At the CHGNet 0.3.0 (machine-learned potential) level, BaFeIrO6 [P312] (at 1.5 GPa) shows a K_0 of 67 GPa.